| formula | space group | case | theory | remark | result |
|---|---|---|---|---|---|
| Ti₂Si | P31m | neutral interstitial H atom, supercell size: 27 atoms, chemical potential limit: Si-rich | r²SCAN | - | defect formation energy -0.48 eV |
| RuIrO₄(110) slab | I4₁md | film thickness 8.9 Å | optB86b-vdW | - | density of states within about 0.2 eV of the Fermi level 0.781 states/eV per atom |
| AsS | P2₁2₁2₁ | substitutional Se impurity at the S site (site 1 of 2), 1 of 16 replaced | r²SCAN+rVV10 | doubtful: it includes the strain energy of another functional's geometry | substitution energy 0.20 eV |
| VW3N4 | Imm2 | (100) surface, 4.2 Å film | PBEsol | - | surface energy 2.66 J/m2 |
| MgPtNiAl(110) slab | F4̄3m | film thickness 12.8 Å | r²SCAN-L | - | density of states within about 0.2 eV of the Fermi level 0.514 states/eV per atom |
| BeCdSe₂ | I4̄2d | - | r²SCAN | - | volume 22.2 Å³/atom |
| Pd₅Au₇ | - | (100) thin film, film thickness ca. 13 Å, Miller–Bravais indices {10-12} in the underlying hexagonal lattice | PBEsol | - | density of states within about 0.2 eV of the Fermi level 0.603 states/eV per atom |
| HfTiN2 | P63/mmc | neutral Hf-on-Ti antisite, 32-atom cell | PBEsol | - | density of states within about 0.4 eV of the Fermi level 0.150 states/eV per atom |
| TiAgIn | C2/m | - | HSE06 | doubtful: it includes the strain energy of another functional's geometry | energy of formation -0.12 eV/atom |
| K₂MgH₃F | Immm | - | PBEsol | without LO-TO splitting | top optical phonon 1223 cm-1 |
| Cu₃BiS₄ | Pmn2₁ | - | PBEsol | - | elastic Debye temperature 213.0 K |
| ScIBr | P2₁/m | 2D slab, 4-layer slab | r²SCAN+D3(BJ) | - | cleavage energy 0.23 J/m2 |
| Mn2Sb2O7 | Fd-3m | F substituting for O (4-fold site), 1 in 28 | PBEsol+DMFT | not the ground state | largest lasting moment of a d shell in the paramagnet 4.908 μB; largest instantaneous moment of a d shell 4.917 μB |
| Fe₂ZnAl | I4̄m2 | - | PBEsol+SOC | - | density of states within about 0.2 eV of the Fermi level 0.713 states/eV per atom; largest spin moment on one atom 2.255 μB; largest orbital moment on one atom, in size 0.085 μB |
| Fe₄NiAl₅(110) slab | P4/mmm | film thickness 8.1 Å | MACE-MPA-0 (machine-learned potential) | - | surface energy 1.76 J/m2 |
| YAu2Al2 | I4/mmm | - | rVV10 | - | density of states within about 0.2 eV of the Fermi level 0.488 states/eV per atom |
| Rb₃K₂AgSb₂ | R3̄m | - | PBEsol | - | lowest optical phonon at the zone centre (negative if imaginary) 37.22 cm⁻¹ |
| Nb9SeS8 | Cc | middle pair | r²SCAN | - | shortest distance between the two Se atoms 4.710 Å |
| CoPt₃ | I4/mmm | substitutional Ir impurity at the Co site, 1 of 8 replaced | vdW-DF2 | doubtful: it includes the strain energy of another functional's geometry | substitution energy 0.51 eV |
| Mg₁₁YCu | C2/m | substitutional Li impurity at the Mg site (next to 1 Cu, 9 Mg and 2 Y), dopant: Li, 9.09% | r²SCAN | - | density of states within about 0.4 eV of the Fermi level 0.472 states/eV per atom |
| SrPd₂As₂P₂ | Immm | - | optB88-vdW | - | energy of formation -0.47 eV/atom |
| Nb₂Pt₂SeS₃Te₄ | - | 2D slab | WC | - | density of states within about 0.4 eV of the Fermi level 0.508 states/eV per atom |
| CaCdPH | P6₃mc | substitutional Lu impurity at the Ca site, 1 of 8 replaced | HSE06 | - | calculated widest gap near the Fermi level 1.701 eV; calculated gap between filled and empty levels 0.000 eV |
| PuBr3-type NdBr₃ | - | 2D slab, 1L | HSE03 | - | net moment 0.75 μB/atom |
| V₈GaC₄ | P1̄ | neutral C vacancy defect (site 1 of 2), 26 atoms per supercell | LDA | - | density of states within about 0.4 eV of the Fermi level 0.812 states/eV per atom |
| PbTi2O5 | Pmmn | - | HSE06 | - | lattice constant a 3.706 Å; lattice constant b 11.57 Å; lattice constant c 5.297 Å; density 5.596 g/cm³; mean distance to the nearest neighbour 1.900 Å; shortest distance between two atoms 1.693 Å |
| Cs2GeF2Br3Cl | Fmm2 | - | HSE06 | - | calculated band gap 3.68 eV |
| Cd3Hg2S5 | Imm2 | (010) surface, 10.3 Å film | HSE06 | - | calculated smallest direct gap 2.167 eV |
| MoSi2-type Au₂Al(100) slab | - | film thickness 11.7 Å | vdW-DF-cx | - | density of states within about 0.2 eV of the Fermi level 0.268 states/eV per atom |
| Ag2TeS | Pc | neutral Ag vacancy (next to 3 Ag, 1 S and 2 Te), 32-atom cell, from the pure elements | r²SCAN+SOC | doubtful: it includes the strain energy of another functional's geometry | defect formation energy 0.47 eV |
| In3Al3N4As2 | Cm | neutral In vacancy (site 1 of 3), 36-atom cell | r²SCAN+D4 | - | density of states within about 0.4 eV of the Fermi level 0.137 states/eV per atom |
| Hf₃Ti₂Ge₃ | P6₃/mcm | substitutional Sn impurity at the Ge site, 1 of 12 replaced | HSE06 | - | density of states within about 0.4 eV of the Fermi level 0.384 states/eV per atom |